ordered TiNiGe0.5Si1.5 (No. 6), ε_[100] = -1%, uniaxial | DFT-PBE | longest distance from Ni to its first shell of neighbours 2.485 Å | mean transverse strain 0.411 %
platinum iridium nickel silicide (Pt2IrNiSi4) (No. 6), ε_[001] = +1.5%, uniaxial | DFT-PBE | longest distance from Ni to its first shell of neighbours 2.938 Å | mean transverse strain -0.486 %